Simulation summary

According to LAK, Be2Nb in P6/mmm has a volume of 12.0 Å³ per atom. At the r²SCAN level, LaAgCdSb2 in No. 156 (1 GPa) shows a volume of 28.3 Å³ per atom.